First-principles data

| formula | space group | system | measured | functional | remark | result |
|---|---|---|---|---|---|---|
| (001) SrCa$_{3}$Ni$_{4}$(SO$_{4}$)$_{8}$ surface | C2 | - | - | r2SCAN+U | - | γ$_{surf}$ 0.58 J/m2 |
| (010) Pb$_{16}$Zn$_{4}$Ti$_{4}$Nb$_{7}$AsO$_{48}$ surface | Cm | - | - | r²SCAN | perhaps lowered by a distortion | γ$_{surf}$ 1.01 J/m2 |
| Ba2Ti2O5 | P4/mmm | - | - | r²SCAN | - | formation energy -3.14 eV atom⁻¹ |
| La$_{2}$SnI$_{8}$ | C2/m | - | - | HSE06 | - | calculated energy gap 2.42 eV |
| Fe5Ga3Ge2 | Cmcm | - | - | r²SCAN | - | volume per atom 13.8 Å³ per atom |
| orthorhombic CuNi4Tb | #65 | - | - | r²SCAN | - | formation energy -0.28 eV atom⁻¹ |
| (001) Cu$_{2}$MgGeTe$_{4}$ surface | I$\bar{4}$2m | - | - | r2SCAN+rVV10 | - | γ$_{surf}$ 0.45 J/m2 |
| SrO$_{2}$ | Pnma | - | SrO2 (I4/mmm): density 4.78 g/cm³ | r2SCAN+rVV10 | - | density 4.46 g/cm^3; energy relative to the most stable decomposition products 28 meV per atom; cohesive energy 4.69 eV atom⁻¹ |
| Bi(N3)3 | P-1 | - | - | r2SCAN+D4 | - | formation energy 0.54 eV atom⁻¹ |
| cubic Ba$_{2}$CaWO$_{6}$ | - | - | - | r²SCAN | - | formation energy -3.07 eV atom⁻¹ |
| γ-Li$_{2}$BeSiO$_{4}$ | - | - | - | r²SCAN | - | formation energy -2.82 eV atom⁻¹ |
| AgZn$_{2}$AlTe$_{4}$ | I$\bar{4}$2m | - | - | r2SCAN+rVV10, for its lowest face | - | γ$_{s}$ 0.45 J/m2; ionisation energy (IE) for this crystal face 5.44 eV |
| Ca$_{2}$MoO$_{5}$ | P1 | - | - | HSE06 | - | calculated energy gap 3.48 eV |
| CaGa2O4 | Fd-3m | - | - | HSE06 | - | calculated minimum direct band gap 4.60 eV; density 4.94 g/cm^3; energy relative to the most stable decomposition products 102 meV per atom |
| (100) HgCd$_{2}$SeS$_{2}$ surface | Imm2 | against: water | - | r2SCAN+rVV10 | - | semilocal IP 6.01 eV; electron affinity (semilocal DFT) 5.36 eV |
| P$_{4}$S$_{6}$ | P2$_{1}$/m | - | - | r2SCAN+rVV10 | - | density 2.24 g/cm^3; energy relative to the most stable decomposition products 16 meV per atom; cohesive energy 3.45 eV atom⁻¹ |